DFT results

SnMg2GeO6 [R3] | GGA-PBE (remark: doubtful) | harmonic average of the effective mass of holes over crystal directions: 1.978 mₑ
Sn2SiGeO8 [Pmmm] | SCAN | harmonic average of the effective mass of holes over crystal directions: 1.714 mₑ
vacancy-ordered double perovskite Cs2TeBr6 [Fm-3m] | GGA-PBEsol | enthalpy of formation: -1.38 eV atom⁻¹
Al2GaAs3 [Immm], (001) face, 22.4 Å film | GGA-PBEsol | WF: 4.72 eV